Q: What does PBE give for a two-dimensional crystal of WS₂ (space group P6₃/mmc, No. 194) (layer count 3)?
A: The directional harmonic mean hole mass ⟨1/mh*⟩⁻¹ is 0.662 m0.

Task: estimate the GLLB-SC result for Mg2CdSe2S (space group Cmc21).
Answer: directional harmonic mean hole mass ⟨1/mh*⟩⁻¹ 0.650 m0

Q: What does r2SCAN give for ScIn2GaO6 (space group R3)?
A: The directional harmonic mean hole mass ⟨1/mh*⟩⁻¹ is 1.657 m0 and the mixing enthalpy with respect to R3 ScIn₃O₆ and R3 ScGa₃O₆ is 17.69 meV/atom.

Task: estimate the PBE result for ordered Hg₀.₁₂₅Zn₀.₈₇₅S (space group Pm, No. 6).
Answer: directional harmonic mean hole mass ⟨1/mh*⟩⁻¹ 0.471 m0

Task: estimate the revPBE result for Li3AlGa2O6 (space group C2/m) (remark: doubtful).
Answer: directional harmonic mean hole mass ⟨1/mh*⟩⁻¹ 1.762 m0

Q: What does PBE give for Y₃In₃AlGaN₈ (space group Cm, No. 8) (remark: doubtful)?
A: The directional harmonic mean hole mass ⟨1/mh*⟩⁻¹ is 0.915 m0.

Task: estimate the PBEsol result for Ti₂GeO₆ (space group C222, No. 21) (remark: doubtful).
Answer: directional harmonic mean hole mass ⟨1/mh*⟩⁻¹ 2.283 m0

Q: What does LDA give for Ga₃Al₂AsSb₄ (space group Cm, No. 8)?
A: The directional harmonic mean hole mass ⟨1/mh*⟩⁻¹ is 0.074 m0.

Q: What does LDA give for YScTa₂O₈ (space group P2, No. 3)?
A: The directional harmonic mean hole mass ⟨1/mh*⟩⁻¹ is 1.950 m0 and the mixing enthalpy with respect to P2/c YTaO₄ and P2/c ScTaO₄ is 26.04 meV/atom.

Q: What does PBEsol give for Ga4AlP2As3 (space group Cm)?
A: The directional harmonic mean hole mass ⟨1/mh*⟩⁻¹ is 0.171 m0.

Q: What does LDA give for ordered Mg₀.₂Cd₀.₈Se (space group Cm, No. 8)?
A: The directional harmonic mean hole mass ⟨1/mh*⟩⁻¹ is 0.208 m0.

Q: What does PBEsol give for Y₂TaNbO₈ (space group P1, No. 1)?
A: The directional harmonic mean hole mass ⟨1/mh*⟩⁻¹ is 1.855 m0 and the mixing enthalpy with respect to P21 YNbO₄ and P21 YTaO₄ is 0.373 meV/atom.